Simulation summary

With HLE17, we obtain for TaNb5 (C2/m) a calculated band gap of 0.00 eV.

Calculations on SnHfO3 (R3m) (under biaxial strain of -4.5% in the (0001) plane, other dimensions fixed) with mBEEF yield a calculated band gap of 3.12 eV.

With SCAN, we obtain for CuSnBi (F-43m) a calculated band gap of 0.00 eV.

Calculations on BaY (P63/mmc) with DFT (PBEsol) yield a calculated band gap of 0.00 eV.